Simulation summary

Pd<sub>5</sub>GeSb [P4/mmm, no. 123] | r²SCAN | modulus of elasticity in shear 49.0 GPa | E-modulus 133 GPa | Poisson's ratio 0.36 | crystallographic density D<sub>x</sub> 10.6 g/cm^3 | modulus of hydrostatic compression 161 GPa | universal anisotropy factor A<sub>U</sub> 0.27
Ti2NiRh5 [Pbam] | r²SCAN | modulus of elasticity in shear 129 GPa | E-modulus 330 GPa | Poisson's ratio 0.28 | crystallographic density D<sub>x</sub> 10.2 g/cm^3 | modulus of hydrostatic compression 246 GPa | universal anisotropy factor A<sub>U</sub> 0.52